Simulation summary

At the DFT-r2SCAN level, HfTi2Ni2Pd2As4 [Pm] shows a shortest Ni–As distance of 2.31 Å, a shortest Pd–As distance of 2.44 Å, a shortest Ti–As distance of 2.54 Å and a shortest Hf–As distance of 2.69 Å. At the DFT-r2SCAN level, NbPd14Au [P4/mmm] shows a shortest Nb–Pd distance of 2.72 Å, a minimum Pd–Pd interatomic distance of 2.75 Å and a shortest Pd–Au distance of 2.78 Å. At the r²SCAN+rVV10 level, GaAl2SnSe6 [C2/c] shows a shortest Al–Se distance of 2.32 Å, a shortest Ga–Se distance of 2.41 Å and a shortest Sn–Se distance of 2.77 Å. At the DFT-r2SCAN level, Sc4IrAu2Zn [R-3m] shows a shortest Sc–Ir distance of 2.75 Å, a shortest Sc–Au distance of 2.80 Å and a shortest Sc–Zn distance of 2.93 Å. According to DFT-r2SCAN, Zr2Rh3Ga9 [Cmcm] has a shortest Rh–Ga distance of 2.49 Å and a shortest Zr–Ga distance of 2.92 Å. At the DFT-r2SCAN level, Y6GeAs2Se3 [C2/m] shows a shortest Y–Ge distance of 2.83 Å, a shortest Y–As distance of 2.86 Å and a shortest Y–Se distance of 2.95 Å. At the DFT-r2SCAN level, Y3Ni2Al9 [Immm] shows a shortest Ni–Al distance of 2.44 Å, a minimum Al–Al interatomic distance of 2.59 Å, a shortest Y–Al distance of 3.09 Å and a shortest Y–Ni distance of 3.09 Å. According to r²SCAN+U, FeScO3 [P63/mmc] has a shortest Fe–O distance of 1.91 Å and a shortest Sc–O distance of 2.15 Å. At the r²SCAN+rVV10 level, LiBaSbS3 [Pbam] shows a shortest Li–S distance of 2.38 Å, a shortest Sb–S distance of 2.44 Å and a shortest Ba–S distance of 3.08 Å. At the DFT-r2SCAN level, CeY2N3 [P-3m1] shows a shortest Y–N distance of 2.45 Å and a shortest Ce–N distance of 2.50 Å. According to DFT-r2SCAN, CuCdSnO4 [Imma] has a shortest Cu–O distance of 2.00 Å, a shortest Sn–O distance of 2.07 Å and a shortest Cd–O distance of 2.16 Å. At the DFT-r2SCAN level, Ca2RhP [Amm2] shows a shortest Rh–P distance of 2.32 Å, a shortest Ca–P distance of 2.83 Å and a shortest Ca–Rh distance of 2.83 Å. According to r²SCAN+rVV10, RbAgYBr6 [C2] has a shortest Ag–Br distance of 2.61 Å, a shortest Y–Br distance of 2.72 Å and a shortest Rb–Br distance of 3.36 Å. According to r²SCAN+rVV10, silver indium disulfide [P3m1] has a shortest In–S distance of 2.37 Å and a shortest Ag–S distance of 2.48 Å. At the DFT-r2SCAN level, PdCu4Ag [Cmmm] shows a minimum Cu–Cu interatomic distance of 2.47 Å, a shortest Cu–Ag distance of 2.66 Å and a shortest Pd–Cu distance of 2.66 Å. According to r²SCAN+rVV10, Ra(H2S)(SH)2 [Pmc21] has a shortest H–S distance of 1.35 Å and a shortest Ra–S distance of 3.30 Å. At the r²SCAN+rVV10 level, KIn2AcBr6 [R3] shows a shortest Ac–Br distance of 3.02 Å, a shortest In–Br distance of 3.19 Å and a shortest K–Br distance of 3.19 Å. According to DFT-r2SCAN, Li2CdGeF8 [Cmmm] has a shortest Ge–F distance of 1.78 Å, a shortest Li–F distance of 1.95 Å and a shortest Cd–F distance of 2.09 Å. According to r²SCAN+rVV10, Ba3Sb4 [Fdd2] has a minimum Sb–Sb interatomic distance of 2.84 Å and a shortest Ba–Sb distance of 3.53 Å. According to DFT-r2SCAN, ScZr2Rh3 [P4/mmm] has a shortest Zr–Rh distance of 2.81 Å and a shortest Sc–Rh distance of 2.82 Å. At the DFT-r2SCAN level, ordered Nb2Sn0.5Si0.5C [P-6m2] shows a shortest Nb–C distance of 2.20 Å, a shortest Nb–Si distance of 2.65 Å and a shortest Nb–Sn distance of 2.98 Å. According to r²SCAN+rVV10, BaAg2SiTe4 [I222] has a shortest Si–Te distance of 2.52 Å, a shortest Ag–Te distance of 2.74 Å and a shortest Ba–Te distance of 3.59 Å. According to DFT-r2SCAN, HfZr6Al [P4/mmm] has a shortest Zr–Al distance of 3.08 Å, a minimum Zr–Zr interatomic distance of 3.12 Å and a shortest Hf–Zr distance of 3.16 Å. According to DFT-r2SCAN, EuMn4Al8 [I4/mmm] has a shortest Mn–Al distance of 2.59 Å and a shortest Eu–Al distance of 3.06 Å. According to r²SCAN+rVV10, C32H22Cd2N6O14 [P-1] has a shortest C–H distance of 1.08 Å, a shortest O–N distance of 1.23 Å, a shortest C–O distance of 1.25 Å, a shortest C–N distance of 1.33 Å, a minimum C–C interatomic distance of 1.38 Å and a shortest Cd–O distance of 2.28 Å. At the r²SCAN+rVV10 level, Na3Sr3AlAs4 [P63mc] shows a shortest Al–As distance of 2.49 Å, a shortest Na–As distance of 2.92 Å and a shortest Sr–As distance of 3.18 Å. At the DFT-r2SCAN level, Sr5Au3 [I4/mcm] shows a minimum Au–Au interatomic distance of 2.90 Å and a shortest Sr–Au distance of 3.26 Å. At the DFT-r2SCAN level, Pd7AgGa2 [I4/mmm] shows a shortest Pd–Ga distance of 2.48 Å, a shortest Pd–Ag distance of 2.81 Å and a minimum Pd–Pd interatomic distance of 2.81 Å. At the r²SCAN+rVV10 level, TlHIBr [R3m] shows a shortest H–Br distance of 1.54 Å, a shortest H–I distance of 2.13 Å and a shortest Tl–I distance of 3.39 Å. At the r²SCAN+rVV10 level, ordered KBa0.5Sr0.5Br3 [P21/c] shows a shortest Sr–Br distance of 3.00 Å, a shortest Ba–Br distance of 3.17 Å and a shortest K–Br distance of 3.27 Å. At the DFT-r2SCAN level, CaLaIn2 [P4/mmm] shows a shortest Ca–In distance of 3.31 Å and a shortest La–In distance of 3.44 Å. At the r²SCAN+rVV10 level, Zr2TaSe6 [C2/m] shows a shortest Ta–Se distance of 2.59 Å and a shortest Zr–Se distance of 2.67 Å.